Computed values

| Crystal | Space group | Method | m_e* [m0] |
|---|---|---|---|
| In5GaTeSe5 | Cm | HISS | 0.15 |